According to r2SCAN+D3(BJ)-ATM, Pt2Cu (0001) (space group P63/mmc) (19.7 Å film) has an electron work function of 5.7 eV. At the TASK level, a two-dimensional crystal of LiTlCl4 (space group C2/m) (1 layer) shows an electron affinity χ of 5.3 eV. According to vdW-DF3-opt1, Ag16SiGe (space group C2/m) (remark: doubtful) has an electronic density of states near the Fermi level (within about 0.4 eV) of 0.265 states/eV per atom. At the PBEsol level, a neutral N monovacancy in Ta4Ga2N (space group Pbam) (28-atom cell) shows an electronic density of states near the Fermi level (within about 0.4 eV) of 0.524 states/eV per atom. According to r²SCAN, a neutral Pt monovacancy (site 3 of 4) in Pt2GeSi (space group Pmc21) (32-atom cell, from the pure elements) has an E_f of 1.7 eV. At the HSE06 level, Sr2HfPbO6 (010) (space group P21/c) (8.8 Å film) shows an electron affinity χ of 3.9 eV. According to HSE06, a neutral Ge monovacancy (site 4 of 4) in Ge2Si (space group P21) (24-atom cell, Si-rich) (remark: doubtful: it includes the strain energy of another functional's geometry) has an E_f of 3.0 eV. According to HSE06, the (101) surface of TaSn2 (space group I4/mcm) (6.5 Å film) (remark: doubtful: it includes the strain energy of another functional's geometry) has a γ_surf of 1.1 J/m^2. According to r²SCAN, MnRhCoSi (110) (space group F-43m) (8.1 Å film) has a net magnetic moment μ of 1.3 μ_B/atom. According to r²SCAN, a neutral P interstitial in BaGaP2O8 (space group C2/m) (36-atom cell, from the pure elements) has an E_f of -4.9 eV. Measurements on CaFe4Sb12 (Im-3) find a = 9.162 Å (filled skutterudite). At the r²SCAN level, filled skutterudite CaFe4Sb12 shows a lattice constant a of 9.161 Å. At the HSE06 level, the (010) surface of IrPTe (space group Pmn21) (9.8 Å film) shows a calculated bandgap energy of 0.0 eV. According to vdW-DF-cx, As incorporated on the Ge sublattice (next to 1 C) in Ge5Si9C2 (space group Pmm2) (1 in 20) has an electronic density of states near the Fermi level (within about 0.4 eV) of 0.102 states/eV per atom. According to HSE06, Si incorporated on the P sublattice in Ag2CuPSe4 (space group I-4) (1 in 5) has a calculated energy separation between the highest filled and lowest empty states of 0.000 eV. At the r2SCAN+SOC level, Ga incorporated on the Au sublattice (site 1 of 3) in Ca3Au4 (space group R-3) (1 in 16) shows an electronic density of states near the Fermi level (within about 0.4 eV) of 0.437 states/eV per atom. At the PBEsol level, Ti5NbRu6 (space group Immm) shows a minimum optical phonon frequency ω_min at the Γ point (imaginary modes negative) of 144.7 cm-1. At the HSE06 level, SiGe3O8 (space group P21212) shows an average distance from Ge to its 4 nearest neighbors of 1.732 Å. At the LDA level, a neutral Mg self-interstitial in Mg2AgGeTe4 (space group I-42m) (32-atom cell, from the pure elements) (remark: doubtful: it includes the strain energy of another functional's geometry) shows an E_f of -1.3 eV. According to DD-PBE0, Li2SrO2 (space group P-3m1) has a calculated bandgap energy of 6.9 eV. At the r²SCAN level, the (100) surface of Ag2Zn8Ga (space group C2/m) (20.1 Å film) shows an average nearest-neighbor distance ⟨dNN⟩ of 2.652 Å, a vertical distance between the film's topmost and bottommost nuclei of 19.16 Å and a closest atom–atom distance of 2.586 Å. At the PBEsol level, a neutral Ti-on-Hf antisite defect (site 1 of 4) in Hf7TiC8 (space group C2/m) (32-atom cell) shows an electronic density of states near the Fermi level (within about 0.4 eV) of 0.154 states/eV per atom. According to SG4, Hf incorporated on the Zr sublattice in ScZr2Al (space group P4/mmm) (1 in 16) (remark: doubtful: it includes the strain energy of another functional's geometry) has a substitution energy of 0.1 eV. According to LDA, Na incorporated on the In sublattice in delafossite copper indium oxide (space group R-3m) (1 in 7) has a calculated widest band gap in the vicinity of the Fermi level of 1.044 eV and a calculated energy separation between the highest filled and lowest empty states of 0.000 eV. According to HSE06, LaCuAlSi2 (100) (space group I-4m2) (4.1 Å film) has a calculated bandgap energy of 0.0 eV.